{"compound": "Co15 Ga2 Sm2", "space_group": "R-3m, no. 166", "method": "r²SCAN", "modulus of rigidity [GPa]": 57, "modulus of elasticity in tension [GPa]": 153}
{"compound": "Bi2 S3 Sb2", "space_group": "R-3m, no. 166", "method": "r²SCAN+rVV10", "modulus of rigidity [GPa]": 20, "modulus of elasticity in tension [GPa]": 52}